Formula, Symmetry, Case, Method, Remark, Result
RhSn4(100) surface, P4/nbm, film thickness 12.6 Å, MS0, -, N(E) within ~0.2 eV of E_F 0.493 states/eV per atom
Ni8ZnSi2(001) surface, Immm, film thickness 10.6 Å, DFT-r2SCAN, -, N(E) within ~0.2 eV of E_F 1.001 states/eV per atom
Mg4Rh2Ag3, P-3m1, "(10-10) surface, 7.7 Å film", optB86b-vdW, -, N(E) within ~0.2 eV of E_F 0.435 states/eV per atom
Sc3In2Se6(010) surface, C2/m, film thickness 11.5 Å, HSEsol, -, N(E) within ~0.2 eV of E_F 0.183 states/eV per atom
SrPt2Zn4(001) surface, P4_2/mnm, film thickness 10.3 Å, optB88-vdW, -, N(E) within ~0.2 eV of E_F 0.322 states/eV per atom
Hf2VPt(110) surface, P4/mmm, film thickness 4.6 Å, BLYP, -, N(E) within ~0.2 eV of E_F 1.261 states/eV per atom
Pu, Fddd, -, MS-B86bl, -, N(E) within ~0.2 eV of E_F 2.061 states/eV per atom; average Fermi velocity 2.529 10⁵ m/s
CaPt2GeSi, P4/nmm, "(100) surface, 6.4 Å film", DFT-HSE06, -, N(E) within ~0.2 eV of E_F 0.477 states/eV per atom
BaAgF6(010) surface, C2/m, film thickness 11.5 Å, DFT-PBEsol, -, N(E) within ~0.2 eV of E_F 0.417 states/eV per atom
HfAuAl(11-20) surface, P6_3/mmc, film thickness 6.7 Å, DFT-r2SCAN, -, N(E) within ~0.2 eV of E_F 0.763 states/eV per atom
YHfSb, P4/nmm, -, DFT (LDA), -, N(E) within ~0.2 eV of E_F 0.815 states/eV per atom
HfTi4C2N3(001) surface, C2/m, film thickness 19.3 Å, DFT-r2SCAN, -, N(E) within ~0.2 eV of E_F 0.316 states/eV per atom
SrCuNiP2, I-4m2, "(100) surface, 12.0 Å film", HSEsol, -, N(E) within ~0.2 eV of E_F 0.278 states/eV per atom
Zr3Rh2PdAl3, P-62m, "(10-10) surface, 12.3 Å film", DFT-PBEsol, -, N(E) within ~0.2 eV of E_F 0.749 states/eV per atom
InAl8(100) surface, I4/mmm, film thickness 4.4 Å, DFT-HSE06, -, N(E) within ~0.2 eV of E_F 0.481 states/eV per atom
LaRuGe3(100) surface, I4mm, film thickness 6.6 Å, DFT-PBEsol, -, N(E) within ~0.2 eV of E_F 0.551 states/eV per atom
Y2Pd2Ga(101) surface, P4/mbm, film thickness 11.5 Å, DFT-PBEsol, -, N(E) within ~0.2 eV of E_F 0.629 states/eV per atom
Ba2Ca3Ag2(110) surface, C2/m, film thickness 12.6 Å, MS0, -, N(E) within ~0.2 eV of E_F 0.940 states/eV per atom
V2Te3, C2/m, "sheet, 1 layer", BEEF-vdW, -, N(E) within ~0.2 eV of E_F 0.572 states/eV per atom
V2CS2, P-3m1, "two-dimensional structure, 3 monolayers", HSE06+D3(BJ), -, N(E) within ~0.2 eV of E_F 0.249 states/eV per atom
TiTa6Nb2, P-3m1, "(11-20) surface, 9.2 Å film", mBEEF, doubtful, N(E) within ~0.2 eV of E_F 1.446 states/eV per atom
BaAg2AlSe4, I222, -, PBEsol+D3(BJ), -, N(E) within ~0.2 eV of E_F 0.367 states/eV per atom
Ti3SiC, -, "thin film exposing the (001) face, about 12 Å thick, orientation given in the ordered crystal's axes, with niobium in place of the outermost titanium", DFT-r2SCAN, -, N(E) within ~0.2 eV of E_F 0.589 states/eV per atom
Au6In2Sn, C2/m, -, DFT-PBEsol, -, N(E) within ~0.2 eV of E_F 0.310 states/eV per atom
Co4Pd, R-3m, "(10-11) surface, 8.8 Å film", optPBE-vdW, -, N(E) within ~0.2 eV of E_F 1.120 states/eV per atom; spin polarization ratio near the Fermi energy -70.82 %; largest on-site spin moment 1.913 μB
BaCd, Pm-3m, "(110) surface, 8.8 Å film", DFT-PBEsol, -, N(E) within ~0.2 eV of E_F 0.954 states/eV per atom
CoSn2, -, "thin film exposing the (100) face, ~13 Å thick, outermost Sn replaced by Sc", HSE12s, -, N(E) within ~0.2 eV of E_F 0.444 states/eV per atom
NbW2Mo8, C2/m, "(100) surface, 11.2 Å film", vdW-DF2, -, N(E) within ~0.2 eV of E_F 0.829 states/eV per atom
Ti2ZnGe3, Amm2, "(010) surface, 9.1 Å film", r²SCAN+D3(BJ), -, N(E) within ~0.2 eV of E_F 0.712 states/eV per atom
TiPd4(110) surface, I4/m, film thickness 13.1 Å, DFT-HSE06, -, N(E) within ~0.2 eV of E_F 0.621 states/eV per atom
YPtAl(010) surface, Pnma, film thickness 8.7 Å, DFT-PBEsol, -, N(E) within ~0.2 eV of E_F 0.626 states/eV per atom
Co, -, "thin film exposing the (0001) face, thickness ≈ 15 Å", DFT-r2SCAN, -, N(E) within ~0.2 eV of E_F 0.782 states/eV per atom; spin polarization ratio near the Fermi energy -61.54 %; largest on-site spin moment 2.116 μB